| Formula | Space group | Case | Functional | Remark | Defect formation energy [eV] |
|---|---|---|---|---|---|
| tetragonal GdCu2O4 | I4_1/a | point defect H(i)[0], 28-atom supercell, referenced to the pure elements | DFT (r2SCAN) | - | -0.11 |
| trigonal CdZn3S3Se | P3m1 | point defect V(S)[0] (next to 3 Cd and 1 Zn), 32-atom supercell, referenced to the pure elements | DFT (r2SCAN) | - | 2.46 |
| tetragonal MgPtAl5 | P4/mmm | point defect V(Al)[0] (12-fold site), 28-atom supercell, referenced to the pure elements | PET-MAD-S 1.6 (machine-learned potential) | - | 1.37 |
| rhombohedral HgGeF6 | R-3 | point defect V(F)[0], 32-atom supercell, referenced to the pure elements | DFT (LDA) | doubtful: it includes the strain energy of another functional's geometry | 3.96 |
| tetragonal SrLaSi4 | I-4m2 | point defect V(Sr)[0], 30-atom supercell, referenced to the pure elements | MACE-MPA-0 (machine-learned potential) | - | 2.73 |
| triclinic Sn5Ge2Si9 | P1 | point defect Si(Ge)[0] (next to 1 Ge, 1 Si and 2 Sn), 32-atom supercell, referenced to the pure elements | SG4 | doubtful: it includes the strain energy of another functional's geometry | 0.07 |
| hexagonal Na2AuSn3 | P6_3/mmc | point defect Sn(Au)[0], 24-atom supercell, referenced to the pure elements | PET-OMAD-S (machine-learned potential) | - | 0.85 |
| VMoF6 | R-3 | neutral V vacancy, 32-atom cell, from the pure elements | DFT (r2SCAN) | - | 5.40 |